* amorphous InGaZnO₄ generated with a cooling rate of 3 K/ps, In atom (bonded to 6 O; 3.85 Å from the defect) at an O vacancy holding one H (charge -1; as H on metal; the missing O was bonded to 2 In and 1 Ga; nearest metals Ga at 1.5 Å, In at 1.8 Å, In at 2.3 Å, Zn at 3.1 Å and Zn at 3.2 Å): r2SCAN meta-GGA (remark: not checked against measurements; a learned potential made the glass; it may ionize in a larger cell; metals trap two of the electrons, and in HSE06 such forms are almost never as stable as charge +1; without the cell's charged background, about 0.2 eV higher per unit of positive charge; with the core hole its sign may differ) initial-state In 1s core-level shift (CLS) from the mean In binding energy in the defect-free film -0.05 eV, ΔE_B(In 1s, initial state) with respect to the same site in the defect-free cell 0.02 eV
* amorphous oxide with a metal composition of In:Ga:Zn = 1:1:2, In atom (neighbours O at 2.14, 2.16, 2.17, 2.23, 2.28 and 2.31 Å; nearest metal Zn at 2.79 Å; 3.24 Å from the defect) at interstitial H (charge +1; as a hydroxyl; nearest metals Zn at 2.3 Å, Ga at 2.4 Å, Ga at 2.7 Å, Zn at 2.9 Å and Zn at 3.1 Å): r2SCAN meta-GGA (remark: not checked against measurements; a learned potential made the glass; includes a lasting rearrangement of the glass; without the cell's charged background, about 0.2 eV higher per unit of positive charge; with the core hole its sign may differ) initial-state In 1s core-level shift (CLS) from the mean In binding energy in the defect-free film 0.01 eV, ΔE_B(In 1s, initial state) with respect to the same site in the defect-free cell 0.40 eV
* amorphous oxide with a metal composition of In:Ga:Zn = 4:1:1, In atom (bonded to 6 O; 3.13 Å from the defect) at an O vacancy holding two H (charge 0; as two H on metals; the missing O was bonded to 3 In and 1 Ga; nearest metals In at 2.2 Å, In at 2.2 Å, In at 2.2 Å, Ga at 2.3 Å and In at 3.1 Å): r2SCAN meta-GGA (remark: not checked against measurements; a learned potential made the glass; with the core hole its sign may differ) initial-state In 1s core-level shift (CLS) from the mean In binding energy in the defect-free film -0.01 eV, ΔE_B(In 1s, initial state) with respect to the same site in the defect-free cell -0.02 eV
* amorphous oxide with a metal composition of In:Ga:Zn = 2:1:2, In atom (with a share of the trapped electrons; neighbours O at 2.20, 2.24, 2.24, 2.32 and 2.39 Å; nearest metal Zn at 2.87 Å; 1.86 Å from the defect) at an O vacancy (charge 0; the missing O was bonded to 2 In, 1 Ga and 1 Zn; nearest metals Zn at 1.5 Å, In at 1.9 Å, Ga at 2.5 Å, In at 2.6 Å and Zn at 3.1 Å): r2SCAN meta-GGA (remark: not checked against measurements; a learned potential made the glass; with the core hole its sign may differ) initial-state In 1s core-level shift (CLS) from the mean In binding energy in the defect-free film 0.41 eV, ΔE_B(In 1s, initial state) with respect to the same site in the defect-free cell 0.24 eV
* amorphous In-Ga-O with In:Ga = 1:1, In atom (bonded to 5 O; 3.83 Å from the defect) at an O vacancy holding one H (charge +1; as H on metal; the missing O was bonded to 1 In and 2 Ga; nearest metals Ga at 1.7 Å, In at 2.2 Å, Ga at 2.8 Å, In at 3.4 Å and Ga at 3.6 Å): r2SCAN meta-GGA (remark: not checked against measurements; a learned potential made the glass; includes a lasting rearrangement of the glass; without the cell's charged background, about 0.2 eV higher per unit of positive charge; with the core hole its sign may differ) initial-state In 1s core-level shift (CLS) from the mean In binding energy in the defect-free film 0.20 eV, ΔE_B(In 1s, initial state) with respect to the same site in the defect-free cell -0.13 eV
* amorphous oxide with a metal composition of In:Ga:Zn = 2:1:1, In atom (bonded to 5 O; 3.51 Å from the defect) at an O vacancy (charge 0; the missing O was bonded to 2 In and 2 Zn; nearest metals Zn at 1.6 Å, In at 1.9 Å, In at 2.2 Å, Zn at 2.4 Å and In at 3.5 Å): r2SCAN meta-GGA (remark: not checked against measurements; a learned potential made the glass; with the core hole its sign may differ) initial-state In 1s core-level shift (CLS) from the mean In binding energy in the defect-free film 0.31 eV, ΔE_B(In 1s, initial state) with respect to the same site in the defect-free cell -0.03 eV
* amorphous oxide with a metal composition of In:Ga:Zn = 10:1:1, In atom (bonded to 5 O; 2.75 Å from the defect) at interstitial H (charge +1; as a hydroxyl; nearest metals In at 2.7 Å, In at 2.7 Å, In at 2.8 Å, In at 2.8 Å and In at 2.9 Å): r2SCAN meta-GGA (remark: not checked against measurements; a learned potential made the glass; without the cell's charged background, about 0.2 eV higher per unit of positive charge; with the core hole its sign may differ) initial-state In 1s core-level shift (CLS) from the mean In binding energy in the defect-free film 0.20 eV, ΔE_B(In 1s, initial state) with respect to the same site in the defect-free cell 0.26 eV
* amorphous oxide with a metal composition of In:Ga:Zn = 3:1:2, In atom (bonded to 6 O; 2.77 Å from the defect) at interstitial H (charge -1; as a hydroxyl; nearest metals In at 2.3 Å, In at 2.4 Å, In at 2.4 Å, In at 2.8 Å and In at 2.9 Å): r2SCAN meta-GGA (remark: not checked against measurements; a learned potential made the glass; it may ionize in a larger cell; metals trap two of the electrons, and in HSE06 such forms are almost never as stable as charge +1; without the cell's charged background, about 0.2 eV higher per unit of positive charge; with the core hole its sign may differ) initial-state In 1s core-level shift (CLS) from the mean In binding energy in the defect-free film -0.09 eV, ΔE_B(In 1s, initial state) with respect to the same site in the defect-free cell 0.01 eV
* a-In₂O₃, In atom (bonded to 6 O; 3.95 Å from the defect) at an O vacancy holding one H (charge +1; as H on metal; the missing O was bonded to 3 In; nearest metals In at 2.1 Å, In at 2.3 Å, In at 3.1 Å, In at 3.7 Å and In at 3.9 Å): r2SCAN meta-GGA (remark: not checked against measurements; a learned potential made the glass; includes a lasting rearrangement of the glass; without the cell's charged background, about 0.2 eV higher per unit of positive charge; with the core hole its sign may differ) initial-state In 1s core-level shift (CLS) from the mean In binding energy in the defect-free film 0.04 eV, ΔE_B(In 1s, initial state) with respect to the same site in the defect-free cell -0.04 eV
* amorphous oxide with a metal composition of In:Ga:Zn = 3:1:1, In atom (bonded to 7 O; 2.77 Å from the defect) at interstitial H (charge +1; as a hydroxyl; nearest metals In at 2.4 Å, In at 2.8 Å, Zn at 2.8 Å, In at 2.8 Å and In at 2.9 Å): r2SCAN meta-GGA (remark: not checked against measurements; a learned potential made the glass; without the cell's charged background, about 0.2 eV higher per unit of positive charge; with the core hole its sign may differ) initial-state In 1s core-level shift (CLS) from the mean In binding energy in the defect-free film 0.49 eV, ΔE_B(In 1s, initial state) with respect to the same site in the defect-free cell 0.14 eV